Simulation summary

Compound	Space group	Case	Method	Remark	Result
hexagonal molybdenum monophosphide (MoP)	P-6m2, #187	(0001) plane strained biaxially by +0.5%	DFT-r2SCAN	-	ρ0λ within the basal plane 13.00 10⁻¹⁶ Ω m²; ρλ along the c-axis 9.292 10⁻¹⁶ Ω m²; strain energy per atom 0.925 meV per atom; mean in-plane normal stress in the tension-positive convention 1.972 GPa
orthorhombic Nb2 P4 Ta1 W1	Fmm2, #42	in the TaWMo2P4 lattice	DFT-HSE06	-	density of states N(E) averaged over approximately EF ± 0.2 eV 0.237 states/eV per atom
TiGaSi	Cmcm	+1.2% biaxial strain in the (001) plane	DFT-r2SCAN	-	longest Ga bond length in the first coordination shell 3.182 Å; perpendicular strain ε⊥ along the (001) normal -0.788 %
orthorhombic Ba1 Ga1 Ge1 Sr1	Amm2, #38	-	PET-OMat-S (machine-learned potential)	-	formation energy from the elements -0.51 eV atom⁻¹
monoclinic Bi1 C2 O3	C2/m, #12	(100) plane strained biaxially by -0.8%	DFT (LDA)	-	computed smallest direct gap 2.306 eV
hexagonal Au1 Li1 Si2	P-6m2, #187	-	DFT-r2SCAN	-	formation energy from the elements 0.51 eV atom⁻¹
tetragonal Mg1 Pb2 Se5 Zn2	I-4m2, #119	-	DFT-PBEsol	doubtful	directionally averaged hole effective mass (harmonic mean) 0.710 m₀
Si3CN4	Pm	-	r2SCAN+D3(BJ)	-	formation energy from the elements -0.51 eV atom⁻¹
tetragonal B2 La1 O1 Rh2	I4/mmm, #139	applied [110]–[001] shear of +4.5%	DFT-HSE06	without LO-TO splitting	highest phonon wavenumber at q = 0 (without LO–TO splitting) 637 1/cm
monoclinic potassium dichloroargentate(I) (KAgCl2)	C2/m, #12	-	DFT-PBEsol	-	cell length a 8.262 Å; unit cell dimension b 4.729 Å; c-axis length 7.935 Å; density ρ 2.457 g/cm^3; mean nearest-neighbor separation 2.502 Å; mean separation ⟨d⟩ between silver and its 2 closest neighbors 2.298 Å
tetragonal B1 Ga3 N2 P2	P-4m2, #115	-	DFT-HSE06	doubtful	directionally averaged hole effective mass (harmonic mean) 0.313 m₀
orthorhombic Al1 W1	Cmcm, #63	-	PET-MAD-S 1.6 (machine-learned potential)	without LO-TO splitting	highest phonon wavenumber at q = 0 (without LO–TO splitting) 424 1/cm
monoclinic Nb2 Ta1 Ti1 W4	C2/m, #12	-	PET-OMat-S (machine-learned potential)	-	formation energy from the elements -0.02 eV atom⁻¹
orthorhombic Ge1 O4 Si1	Cmmm, #65	(010) plane strained biaxially by -0.8%	vdW-DF2	-	strain energy per atom 2.676 meV per atom; mean in-plane normal stress in the tension-positive convention -5.455 GPa
Sn4Ge7Si	P3m1	-3% biaxial strain in the (0001) plane, other dimensions held	BLYP	doubtful	density of states N(E) averaged over approximately EF ± 0.4 eV 0.202 states/eV per atom; strain energy per atom 17.56 meV per atom
tetragonal Ge1 Li2 Pb1 S4	I-42m, #121	-	DFT-PBEsol	-	V/N 20.2 Å³/atom